## SiH2(NEt2)2 adsorbed on amorphous SiO2 with 4.1 Si-CH3 per nm², associative (non-dissociative) adsorption at 0.69 nm⁻²
r2SCAN+rVV10 results
remark: one small patch, and a learned potential made the glass
shortest nonbonded distance from H of the adsorbed species to Si of the substrate surface: 2.89 Å